First-principles data

Task: estimate the GGA-PBEsol result for orthorhombic Ru2AgCu3 (Amm2) (uniaxial strain ∥ [001]: -1.5%).
Answer: N(E) within ~0.2 eV of E_F 1.121 states/eV per atom, strain energy E_s 1.508 meV atom⁻¹ and σ (uniaxial, tension positive) -2.574 GPa

Q: What does vdW-DF-cx give for tetragonal Nb5Ag2 (I4/mmm) (under biaxial strain of +2.4% in the (110) plane)?
A: The N(E) within ~0.2 eV of E_F is 0.903 states/eV per atom.

Task: estimate the LDA result for ThCr2Si2-type BaRh2As2 (uniaxial strain ∥ [001]: -1%).
Answer: N(E) within ~0.2 eV of E_F 0.735 states/eV per atom

Task: estimate the r²SCAN+SOC result for CaInSn (P63/mmc) (at 2 GPa).
Answer: N(E) within ~0.2 eV of E_F 0.309 states/eV per atom